Calculations on InAlSb2 (P-4m2, No. 115) ((001) plane strained biaxially by -1.6%) with HSE06 (remark: without LO-TO splitting) yield a highest Γ-point phonon frequency of 335 cm-1.
Calculations on beta-ZrSi (Cmcm) with HSE06 yield a near-Fermi-level density of states (DOS, window half-width ≈ 0.2 eV) of 0.232 states/eV per atom and an average v_F of 5.753 10⁵ m/s.
With r2SCAN, we obtain for CsKAg2O4 (C2, No. 5) ((001) plane strained biaxially by -1%) a mean atomic volume of 22 Å^3/atom.
With optPBE-vdW, we obtain for LiThNS (R-3m, No. 166) a bulk modulus of 87 GPa.
Calculations on OsHCl6 (C2/m, No. 12) (P = 2 GPa) with r2SCAN+SOC yield a total magnetic moment per atom of 0.0 μB/atom.
Calculations on Hf5CN4 (I4/m) (at 6 GPa) with optB88-vdW yield a theoretical E_gap of 0.0 eV.
Calculations on PbTiF6 (Fm-3m, No. 225) (+3% [001] uniaxial strain) with PBEsol yield a static dielectric constant ε_0 of 19.
With HISS+SOC, we obtain for Sc2HfInC (P4/mmm) (+1% uniaxial strain along [110]) a mean atomic volume of 18 Å^3/atom.
With r2SCAN, we obtain for HfZrTa2Ge2 (I4mm, No. 107) (+0.5% [110] uniaxial strain) (remark: without LO-TO splitting) a highest Γ-point phonon frequency of 241 cm-1.
With GW (G0W0@HSE06), we obtain for CdAlSbSe (R3m, No. 160) a theoretical smallest direct gap of 1.585 eV.
Calculations on In2CdF4 (I4/mmm, No. 139) with vdW-DF2 yield a second-order elastic constant C33 of 15.58 GPa, a second-order elastic constant C44 of 10.81 GPa and a Voigt-Reuss-Hill Poisson ratio ν_VRH of 0.240.
With r2SCAN, we obtain for Cs2LiAg3Cl4I2 (P1, No. 1) a mean electronic dielectric constant ε_∞ of 3.090 and a mean long-wavelength refractive index of 1.758.